Calculated properties

With LDA (VWN), we obtain for a nanosheet of GaN a theoretical minimum direct band gap of 2.591 eV.
With DFT-PBE, we obtain for ordered GaP0.75As0.25 in #8 (ε_[010] = -1.5%, uniaxial) a theoretical minimum direct band gap of 1.112 eV.